[r2SCAN meta-GGA] Mg₃ZnO₄ [Pmmm, orthorhombic], (001) plane strained biaxially by +2.4%: distance from magnesium to the furthest atom in its first coordination sphere = 2.158 Å, ε_zz (z normal to the (001) plane) = -1.140 %
[HSE06 hybrid DFT] Cd₃SbBr₂Cl [Pm, monoclinic]: average distance from Cl to its 2 nearest neighbors = 2.510 Å
[r2SCAN meta-GGA] Pt₄NbV₃ [I4/mmm, tetragonal]: lowest zone-center optical phonon frequency (negative if imaginary) = 70.20 cm⁻¹
[HSE06 hybrid DFT] NbRhCu₄ [F4̄3m, cubic], under an applied pressure of 9 GPa (remark: without LO-TO splitting): highest Γ-point phonon frequency = 410 cm⁻¹